m-HfO₂(001) on a-SiO₂, Si atom (bonded to 3 O at 1.62 to 1.71 Å and 1 Si at 2.36 Å; 1.4 Å from the defect's centre; 1.5 Å into the amorphous SiO2 from the interface) at an O vacancy (charge 0; 2.0 Å into the amorphous SiO2 from the interface) in a stack by PBEsol ΔSCF on HSE06 geometries (remark: atoms' shifts narrowly missed their lab check; one small model of the interface; the frozen core made Si's shifts 12% too large in test molecules) -> Si 2p core-level shift with respect to the mean binding energy in the interior of a-SiO₂ without the defect -1.54 eV, ΔE_init(Si 2p) relative to the mean binding energy inside defect-free a-SiO₂ -0.69 eV, core-hole screening part of the silicon 2p XPS peak shift from the mean position inside the defect-free amorphous SiO₂ layer -0.85 eV
4H-SiC (P63mc), interstitial C next to interstitial O, 4H polytype, charge -2, on the C site with 4 Si at 1.88 to 1.90 Å, atom: Si with 1 O at 1.86 Å and 5 C at 1.86 to 2.36 Å, 1.9 Å from the defect by HSE06 ΔSCF on r2SCAN geometries (remark: such values missed their lab check; the frozen core may make Si's shifts 10 to 20% too large) -> ΔE_B(Si 2p) relative to the same site in the perfect lattice -1.05 eV, Si 2p core-level binding energy shift relative to the average over Si sites in the perfect crystal -1.03 eV
HfO2 on Si(001), Si atom (bonded to 1 B at 2.08 Å and 3 Si at 2.32 to 2.37 Å; bonded to the added B; 1.9 Å into the Si from the interface) at a Si dangling bond (backed by two Si and one O) with B in place of the Si (charge 0; 0.9 Å into the Si from the interface) in a stack by PBEsol ΔSCF on HSE06 geometries (remark: atoms' shifts narrowly missed their lab check; one small model of the interface; the frozen core made Si's shifts 12% too large in test molecules) -> change in the same atom's Si 2p binding energy on introducing the defect -0.04 eV, initial-state contribution to the Si 2p core-level shift relative to the same atom without the defect -0.05 eV, final-state contribution to the Si 2p core-level shift relative to the same atom without the defect 0.01 eV
Si3N4 on Si(001), Si atom (bonded to 3 Si at 2.37 to 2.43 Å; 3.6 Å from the defect's centre; 9.3 Å into the Si from the other interface) at a Si vacancy (charge -2; 9.3 Å into the Si from the interface) in a stack by r2SCAN ΔSCF on HSE06 geometries (remark: atoms' shifts narrowly missed their lab check; one small model of the interface; the frozen core made Si's shifts 12% too large in test molecules; not converged with the cell's size) -> Si 2p binding energy shift with respect to the average in the interior of defect-free silicon -1.05 eV
pseudomorphic Si0.5Ge0.5 on Si(001), Si atom (bonded to 2 Si at 2.36 to 2.50 Å and 1 Ge at 2.40 Å; 2.0 Å from the defect's centre; 3.5 Å into the Si0.5Ge0.5 from the interface) at a Si vacancy (charge 0; 4.9 Å into the Si0.5Ge0.5 from the interface) in a stack by PBEsol ΔSCF on HSE06 geometries (remark: atoms' shifts narrowly missed their lab check; one small model of the interface; the frozen core made Si's shifts 12% too large in test molecules) -> Si 2p binding energy minus its average over interior sites of the Si₀.₅Ge₀.₅ without the defect 0.02 eV, initial-state contribution to the Si 2p core-level shift relative to the mean line position inside defect-free Si₀.₅Ge₀.₅ 0.39 eV, Si 2p CLS, final-state term (zero at the mean line inside defect-free Si₀.₅Ge₀.₅) -0.37 eV
nitrided SiO₂ on the (112̄0) face of 4H-SiC, Si atom (bonded to 1 O at 1.61 Å, 2 N at 1.72 to 1.87 Å and 1 C at 1.86 Å; 2.0 Å from the defect's centre; 0.7 Å into the 4H-SiC from the interface) at interstitial H (charge +1; 1.9 Å into the 4H-SiC from the interface) in a stack by r2SCAN ΔSCF on HSE06 geometries (remark: atoms' shifts narrowly missed their lab check; one small model of the interface; the frozen core made Si's shifts 12% too large in test molecules) -> change in the same atom's Si 2p binding energy on introducing the defect 1.13 eV
SiO₂-on-silicon system with (110) substrate orientation, Si atom (bonded to 1 F at 1.57 Å and 3 O at 1.58 to 1.61 Å; bonded to the added F; 4.3 Å into the amorphous SiO2 from the interface) at a Si dangling bond (backed by three O) with added F (charge 0; 4.6 Å into the amorphous SiO2 from the interface) in a stack by HSE06 ΔSCF (remark: atoms' shifts narrowly missed their lab check; one small model of the interface; the frozen core made Si's shifts 12% too large in test molecules; includes this model's interface dipole) -> Si 2p binding energy shift with respect to the average in the interior of defect-free silicon 4.02 eV
La-incorporated HfO₂/SiO₂ on Si(001), Si atom (bonded to 1 P at 2.33 Å and 3 Si at 2.35 to 2.37 Å; bonded to the added P; 1.8 Å into the Si from the Si/SiO2 interface at the channel's lower face) at a Si dangling bond (backed by two Si and one O) with P in place of the Si (charge 0; 0.3 Å into the Si from the Si/SiO2 interface at the channel's lower face) in a stack by PBEsol ΔSCF on HSE06 geometries (remark: atoms' shifts narrowly missed their lab check; one small model of the interface; the frozen core made Si's shifts 12% too large in test molecules) -> change in the same atom's Si 2p binding energy on introducing the defect 0.23 eV, initial-state contribution to the Si 2p core-level shift relative to the same atom without the defect 0.28 eV, final-state contribution to the Si 2p core-level shift relative to the same atom without the defect -0.05 eV
Hf₀.₅Zr₀.₅O₂/SiO₂ bilayer on (001) silicon, Si atom (bonded to 3 O at 1.66 to 1.69 Å and 1 Zr at 3.09 Å; 1.4 Å from the defect's centre; 0.2 Å into the amorphous SiO2 from the SiO2/Hf0.5Zr0.5O2 interface nearest the channel's lower face) at an O vacancy (charge 0; 0.9 Å into the amorphous Hf0.5Zr0.5O2 from the SiO2/Hf0.5Zr0.5O2 interface nearest the channel's lower face) in a stack by PBEsol ΔSCF on HSE06 geometries (remark: atoms' shifts narrowly missed their lab check; one small model of the interface; a final state kept from drawing electrons into an empty level; the frozen core made Si's shifts 12% too large in test molecules) -> change in the same atom's Si 2p binding energy on introducing the defect -1.38 eV, initial-state contribution to the Si 2p core-level shift relative to the same atom without the defect -0.64 eV, final-state contribution to the Si 2p core-level shift relative to the same atom without the defect -0.74 eV
SiO2 on Si3N4, added Si atom (bonded to 4 N at 1.71 to 1.80 Å; 6.8 Å into the amorphous Si3N4 from the interface) at interstitial Si (charge +2; 6.8 Å into the amorphous Si3N4 from the interface) in a stack by r2SCAN ΔSCF on HSE06 geometries (remark: atoms' shifts narrowly missed their lab check; one small model of the interface; includes a wider rearrangement of the stack; a bond of the stack has broken; the frozen core made Si's shifts 12% too large in test molecules; not converged with the cell's size) -> Si 2p core-level shift with respect to the mean binding energy in the interior of a-Si₃N₄ without the defect 1.06 eV
cubic gallium monoarsenide, (Si_Ga–Si_As) defect complex, charge 0, atom: Si with 1 Si at 2.34 Å and 3 As at 2.40 to 2.41 Å, part of the defect by HSE06 ΔSCF on r2SCAN geometries (remark: such values missed their lab check; one k-point can split like atoms by about 0.3 eV; the frozen core may make Si's shifts 10 to 20% too large) -> Si 2p XPS chemical shift vs. Si on the Ga site (q = +1) -0.66 eV
SiO₂/Si₀.₇₅Ge₀.₂₅(110) strained to Si, Si atom (bonded to 3 O at 1.62 to 1.64 Å and 1 Si at 2.41 Å; 1.2 Å from the defect's centre; 4.0 Å into the amorphous SiO2 from the interface) at an O vacancy (charge 0; 3.4 Å into the amorphous SiO2 from the interface) in a stack by HSE06 ΔSCF (remark: atoms' shifts narrowly missed their lab check; one small model of the interface; the frozen core made Si's shifts 12% too large in test molecules) -> change in the same atom's Si 2p binding energy on introducing the defect -0.63 eV
Si₄O₅N₂-on-silicon system with (001) substrate orientation, Si atom (bonded to 1 H at 1.47 Å, 2 O at 1.64 to 1.68 Å and 1 N at 1.76 Å; bonded to the added H; 1.7 Å into the amorphous Si4O5N2 from the interface) at an O vacancy with added H (charge 0; spin moment 1 μB; 0.3 Å into the amorphous Si4O5N2 from the interface) in a stack by HSE06 ΔSCF (remark: atoms' shifts narrowly missed their lab check; one small model of the interface; the mean of any spin-split line; the frozen core made Si's shifts 12% too large in test molecules) -> change in the same atom's Si 2p binding energy on introducing the defect -0.63 eV
SiO2 on GaN(1-100), Si atom (bonded to 3 O at 1.62 to 1.65 Å and 1 Si at 2.41 Å; 1.3 Å from the defect's centre; 3.6 Å into the amorphous SiO2 from the interface) at an O vacancy (charge 0; 4.3 Å into the amorphous SiO2 from the interface) in a stack by HSE06 ΔSCF (remark: atoms' shifts narrowly missed their lab check; one small model of the interface; the frozen core made Si's shifts 12% too large in test molecules) -> change in the same atom's Si 2p binding energy on introducing the defect -0.72 eV
Al₂O₃-on-silicon system with (001) substrate orientation, Si atom (bonded to 1 H at 1.67 Å and 4 Si at 2.35 to 2.53 Å; bonded to the added H; 8.4 Å into the Si from the interface) at interstitial H (charge -1; 7.4 Å into the Si from the interface) in a stack by HSE06 ΔSCF (remark: atoms' shifts narrowly missed their lab check; one small model of the interface; the frozen core made Si's shifts 12% too large in test molecules) -> change in the same atom's Si 2p binding energy on introducing the defect -0.49 eV
amorphous SiO₂ with an amorphous Al₂O₃ overlayer, Si atom (bonded to 4 O at 1.56 to 1.76 Å; 3.8 Å from the defect's centre; 0.3 Å into the amorphous Al2O3 from the interface) at an O vacancy with added 2 H (charge +4; 2.4 Å into the amorphous Al2O3 from the interface) in a stack by HSE06 ΔSCF (remark: atoms' shifts narrowly missed their lab check; one small model of the interface; includes a wider rearrangement of the stack; an unsure alignment; atoms move off their sites; the passivant doesn't stay bonded at the defect; the frozen core made Si's shifts 12% too large in test molecules) -> change in the same atom's Si 2p binding energy on introducing the defect 2.49 eV
Si3N4 on the polar faces of Al0.25Ga0.75N, Si atom (bonded to 4 N at 1.68 to 1.88 Å; 2.4 Å from the defect's centre; 4.4 Å into the amorphous Si3N4 from the interface at the N face (000-1) of Al0.25Ga0.75N) at an N vacancy (charge +3; 5.3 Å into the amorphous Si3N4 from the interface at the N face (000-1) of Al0.25Ga0.75N) in a stack by PBEsol ΔSCF on HSE06 geometries (remark: atoms' shifts narrowly missed their lab check; one small model of the interface; includes a wider rearrangement of the stack; atoms move off their sites; the frozen core made Si's shifts 12% too large in test molecules) -> change in the same atom's Si 2p binding energy on introducing the defect 1.05 eV, initial-state contribution to the Si 2p core-level shift relative to the same atom without the defect 1.07 eV, final-state contribution to the Si 2p core-level shift relative to the same atom without the defect -0.02 eV
HfO₂/SiO₂ on strained Si₀.₇₅Ge₀.₂₅(001) with the in-plane lattice constant of Si, Si atom (bonded to 1 H at 1.47 Å, 2 Si at 2.31 to 2.33 Å and 1 Ge at 2.39 Å; bonded to the added H; 1.5 Å into the Si0.75Ge0.25 from the Si0.75Ge0.25/SiO2 interface at the channel's upper face) at a Si vacancy with added 4 H (charge 0; 3.0 Å into the Si0.75Ge0.25 from the Si0.75Ge0.25/SiO2 interface at the channel's upper face) in a stack by r2SCAN ΔSCF on HSE06 geometries (remark: atoms' shifts narrowly missed their lab check; one small model of the interface; the alloy is an ordered stand-in; the frozen core made Si's shifts 12% too large in test molecules) -> Si 2p binding energy minus its average over interior sites of the Si₀.₇₅Ge₀.₂₅ without the defect -0.10 eV